compound; symmetry; case; functional; bulk modulus [GPa]
TiAs; P6₃/mmc; input structure in space group P63/mmc; PET-OMat-S (machine-learned potential); 118